Simulation summary

Zr adatom on Al-terminated D023 Al3Zr(110), unreconstructed surface, lowest-energy termination by DFT-r2SCAN (remark: not checked against measurements; its lowest form is Zr on Al's site plus Al adatom; a lower path may exist; uses lower magnetic states in which it wasn't relaxed) → harmonic TST attempt frequency for the hop across [-110] 32 THz, TS imaginary frequency, magnitude, across [-110] 2.7 THz
Ni adatom on the Si-terminated NiSi(011) surface (MnP structure), unreconstructed surface, lowest-energy termination by DFT-r2SCAN (remark: not checked against measurements; uses lower magnetic states in which it wasn't relaxed) → harmonic TST attempt frequency for the hop across [100] 6.1 THz, TS imaginary frequency, magnitude, across [100] 2.1 THz
Ni vacancy on Al/Ni-terminated D513 Ni2Al3(11-20), bulk-terminated surface by DFT-r2SCAN (remark: not checked against measurements; a lower path may exist; this ideal face wouldn't be stable in equilibrium) → Vineyard frequency prefactor, hop along [001] 130 THz, unstable-mode frequency at the saddle point, [001] hop (magnitude) 3.2 THz
surface vacancy V_Si on Si/Ti-terminated TiSi2(001) (C49 structure), bulk-terminated surface by DFT-r2SCAN (remark: not checked against measurements; this ideal face wouldn't be stable in equilibrium) → harmonic TST attempt frequency for the hop across [100] 39 THz, TS imaginary frequency, magnitude, across [100] 3.7 THz
V_Si at the Hf/Si-terminated C49 HfSi2(001) surface, bulk-terminated surface by DFT-r2SCAN (remark: not checked against measurements; this ideal face wouldn't be stable in equilibrium) → Vineyard frequency prefactor, hop along [100] 21 THz, unstable-mode frequency at the saddle point, [100] hop (magnitude) 3.8 THz
the Al adatom on Al/Ru-terminated Os2Al3-type Ru2Al3(110), ideal cut by DFT-r2SCAN (remark: not checked against measurements; this ideal face wouldn't be stable in equilibrium; uses lower magnetic states in which it wasn't relaxed) → Vineyard frequency prefactor, hop along [-110] 7.1 THz, unstable-mode frequency at the saddle point, [-110] hop (magnitude) 1.9 THz
V_Si at the Nb/Si-terminated C40 NbSi2(11-20) surface, unreconstructed surface, lowest-energy termination by DFT-r2SCAN (remark: not checked against measurements; its lowest form is Si vacancy plus Si on Nb's site plus Nb on Si's site; a lower path may exist; this ideal face wouldn't be stable in equilibrium) → harmonic TST attempt frequency for the hop across [001] 9.2 THz, TS imaginary frequency, magnitude, across [001] 4.0 THz
copper vacancy on the (311) face of fcc copper, bulk-terminated surface by DFT-r2SCAN (remark: not checked against measurements) → harmonic TST attempt frequency for the hop across [0-11] 56 THz, TS imaginary frequency, magnitude, across [0-11] 2.1 THz
atomic Si adsorbed on the Ir/Si-terminated (010) facet of IrSi (structure type MnP), bulk-terminated surface by DFT-r2SCAN (remark: not checked against measurements; the perfect crystal would probably distort at 0 K; this ideal face wouldn't be stable in equilibrium; the crystal distorts easily, so it may depend on the cell) → harmonic TST attempt frequency for the hop across [100] 7.4 THz, TS imaginary frequency, magnitude, across [100] 4.7 THz
the Ti vacancy on Si/Ti-terminated FeB-type TiSi(001), ideal cut, lowest-energy termination by DFT-r2SCAN (remark: not checked against measurements; a lower path may exist; may include the magnetism of the slab's underside; uses lower magnetic states in which it wasn't relaxed; this ideal face wouldn't be stable in equilibrium) → harmonic TST attempt frequency for the hop across [010] 1000 THz, TS imaginary frequency, magnitude, across [010] 3.4 THz
surface Si vacancy on Rh/Si-terminated RhSi(101) (MnP structure), top atoms rearranged into the most stable geometry found in the bulk-terminated surface cell by DFT-r2SCAN (remark: not checked against measurements; a lower path may exist; uses lower magnetic states in which it wasn't relaxed) → harmonic TST attempt frequency for the hop across [010] 180 THz, TS imaginary frequency, magnitude, across [010] 2.4 THz
Si vacancy on Si-terminated fluorite CoSi2(111), unreconstructed surface, lowest-energy termination by DFT-r2SCAN (remark: not checked against measurements; the vibrations may not be converged with the k-points; the vibrations' electronic state is unsure; this ideal face wouldn't be stable in equilibrium) → ν_HTST 9.9 THz
the Ni adatom on Si-terminated fluorite NiSi2(311), ideal cut, lowest-energy termination by DFT-r2SCAN (remark: not checked against measurements; its lowest form is Ni on Si's site plus Si adatom; a lower path may exist; a lower form of the defect may exist; this ideal face wouldn't be stable in equilibrium) → harmonic TST attempt frequency for the hop across [0-11] 36 THz, TS imaginary frequency, magnitude, across [0-11] 2.0 THz
vacancy left by removing one Al atom from the Al/Ni-terminated (211) surface of CsCl-type NiAl, bulk-terminated surface by DFT-r2SCAN (remark: not checked against measurements) → Vineyard frequency prefactor, hop along [01-1] 52 THz, unstable-mode frequency at the saddle point, [01-1] hop (magnitude) 2.8 THz